r²SCAN gives Ti8O13 [R-3] a mass that the first step takes up from ice of 1.1 %.
r²SCAN gives ScInO3 [P6_3cm] a volume of 12.6 Å³ per atom.
r²SCAN gives Cu2ZnSiTeSe3(100) [P1] a surface energy of 0.38 J/m².
r²SCAN gives Al2SnO4F2 [Pnma] a lattice thermal conductivity along a at 300 K by the Boltzmann equation in r2SCAN of 8.12 W/(m K), a lattice thermal conductivity along b at 300 K by the Boltzmann equation in r2SCAN of 9.23 W/(m K), a lattice thermal conductivity along c at 300 K by the Boltzmann equation in r2SCAN of 7.92 W/(m K), a free path beyond which half of the heat is carried at 300 K by the Boltzmann equation in r2SCAN of 45.8 nm, a mean lattice thermal conductivity with one isotope of each element at 300 K by the Boltzmann equation in r2SCAN of 8.56 W/(m K) and a share of the heat-carrying phonons' scattering that is by four-phonon collisions at 300 K by the Boltzmann equation in r2SCAN of 2.7 %.
r²SCAN gives Cu7In [Fm-3m] a ratio of the second-greatest to the greatest of the three principal plasma energies of 1, a share of sunlight that a flat surface absorbs of 20 %, a transmittance of daylight through a film 10 nm thick of 45 %, a plasmonic quality −ε1/ε2 at 633 nm of 2.23, a reflectance at 633 nm of 81 % and a contrast of the reflectance between polarisations at 633 nm of 0 points.
r²SCAN predicts that Zr3MoN6 [Cmc2_1] has a magnetic moment of 0.00 μB per atom.
HSE gives Sr4GaON3 [Pbca] a calculated least direct gap of 2.29 eV and a calculated band gap with spin-orbit coupling of 2.27 eV.
r2SCAN+rVV10 predicts that GaAl2N3 [Cm] has a shear modulus of 125 GPa and a Young's modulus of 313 GPa.
r²SCAN predicts that Chevrel-phase lead molybdenum sulfide has a density of 5.99 g/cm³, an energy above competing phases of -14 meV/atom, a cohesive energy of 4.81 eV/atom and a states at Fermi level of 0.54 per eV per atom. When it is measured, the density is 6.18 g/cm³ (Chevrel).
r²SCAN gives FeAu4(121) [I4/m] a work function of 4.98 eV.
r2SCAN+U gives Ca2TaMoO6 [P2_1/m] a free path beyond which half of the heat is carried at 300 K by the Boltzmann equation in r2SCAN+U of 28.5 nm, a share of the heat-carrying phonons' scattering that is by four-phonon collisions at 300 K by the Boltzmann equation in r2SCAN+U of 8.3 % and a rise in the lattice thermal conductivity in r2SCAN+U at 300 K with one isotope of each element of 0.47 %.
GGA-PBEsol gives Ni2AlGe3 [C222_1] a volume of 14.2 Å³ per atom.
r2SCAN's bands fitted to HSE06's (with spin-orbit coupling) predicts that Ba3Hf2O7 [I4/mmm] (temperature: 900, bands: hse06, doping: 19) has a band gap of the bands used, in HSE06 with spin-orbit coupling, negative for an overlap of 5.17 eV.
Boltzmann equation in r2SCAN predicts that AgZnGaSe3 [Cm] has a share of the lattice thermal conductivity that is tunnelling between modes at 300 K by the Boltzmann equation in r2SCAN of 4.54 %, a ratio of the best direction's lattice thermal conductivity to the worst's at 300 K by the Boltzmann equation in r2SCAN of 1.43, a lattice thermal conductivity in its worst direction at 300 K by the Boltzmann equation in r2SCAN of 1.88 W/(m K), a mean width of the phonons, as a share of their frequency, at 300 K by the Boltzmann equation in r2SCAN of 3.09 % and a mean lattice thermal conductivity at 300 K by the Boltzmann equation in r2SCAN of 2.17 W/(m K).
r²SCAN predicts that ZrVC2 [R-3m] has a bulk modulus of 265 GPa.
r²SCAN predicts that orthorhombic potassium tetrathioantimonate has a calculated least direct gap of 2.70 eV.
DFT-LDA predicts that Mg2In2Se5 [P-3m1] (compare: mixture) has a volume in LDA of 24.51 Å³ per atom and a formation energy in LDA of -0.838 eV per atom.
r²SCAN predicts that LaCo3Ga2 [P6/mmm] has a density of 8.11 g/cm³, an energy above competing phases of 158 meV/atom, a cohesive energy of 4.22 eV/atom and a states at Fermi level of 0.71 per eV per atom.
HSE gives strontium gallium tantalate (Sr2GaTaO6) [I4/m] a calculated least direct gap of 5.74 eV, a calculated band gap with spin-orbit coupling of 5.64 eV, a density of 7.08 g/cm³ and an energy above competing phases of -16 meV/atom.
r²SCAN predicts that Hf2Ni(312) [I4/mcm] (treated as non-magnetic) has a surface energy of 2.07 J/m².
r²SCAN gives ScHf2C3 [P-3m1] a shear modulus of 147 GPa and a Young's modulus of 358 GPa.
r²SCAN gives La4GeTe3 [Cmmm] a volume of 33.7 Å³ per atom.
r²SCAN predicts that Tb2Ni2Zn(011) [Immm] (treated as non-magnetic) has a work function of 2.92 eV.
r²SCAN predicts that YZr3Al8 [R3m] has a bulk modulus of 110 GPa.